compound & case & functional & remark & mean bond length d_C–Al from the defect C to its 3 nearest Al atoms (64-atom host supercell, 1×1×1 k-mesh) [Å] & net spin magnetic moment [μB] \\
\hline
AlAs & C atom occupying an As lattice site complexed with an As vacancy, charge +2, Cs symmetry & r2SCAN & the structure may be metastable in r2SCAN & 2.002 & 0 \\